{"formula": "intermetallic Sc2HfIr2", "sg": "P-3m1", "case": "+1.5% uniaxial strain along [11-20]", "xc": "hybrid DFT (HSE06)", "density of states within about 0.2 eV of the Fermi level [states/eV per atom]": 0.506, "energy relative to the unstrained cell [meV/atom]": 1.848, "uniaxial stress, positive in tension [GPa]": 1.931}
{"formula": "titanium niobium vanadium nitride TiNb2V2N5", "sg": "P3m1", "xc": "r2SCAN+SOC", "density of states within about 0.2 eV of the Fermi level [states/eV per atom]": 0.301}
{"formula": "WP2", "sg": "Cmc21", "case": "-2% biaxial strain in the (001) plane", "xc": "r2SCAN+SOC", "density of states within about 0.2 eV of the Fermi level [states/eV per atom]": 0.153, "energy relative to the unstrained cell [meV/atom]": 15.95, "mean in-plane stress, positive in tension [GPa]": -8.900}
{"formula": "intermetallic La2NiPd", "sg": "P4/mmm", "xc": "DFT (LDA)", "density of states within about 0.2 eV of the Fermi level [states/eV per atom]": 0.948}
{"formula": "WOF3", "sg": "Cmcm", "case": "+2.4% biaxial strain in the (100) plane", "xc": "rVV10", "density of states within about 0.2 eV of the Fermi level [states/eV per atom]": 0.894, "energy relative to the unstrained cell [meV/atom]": 17.48, "mean in-plane stress, positive in tension [GPa]": 8.458}
{"formula": "InAl3N2As2", "sg": "P3m1", "case": "-0.5% biaxial strain in the (11-20) plane", "xc": "vdW-DF2", "density of states within about 0.2 eV of the Fermi level [states/eV per atom]": 0.082, "energy relative to the unstrained cell [meV/atom]": 0.418, "mean in-plane stress, positive in tension [GPa]": -0.681}
{"formula": "intermetallic Ag4Pt2InAl", "sg": "P-6m2", "xc": "DFT (LDA)", "remark": "doubtful", "density of states within about 0.2 eV of the Fermi level [states/eV per atom]": 0.437}
{"formula": "Au2Al", "sg": "Fm-3m", "xc": "hybrid DFT (HSE06)", "density of states within about 0.2 eV of the Fermi level [states/eV per atom]": 0.294, "mean Fermi velocity [10⁵ m/s]": 15.00}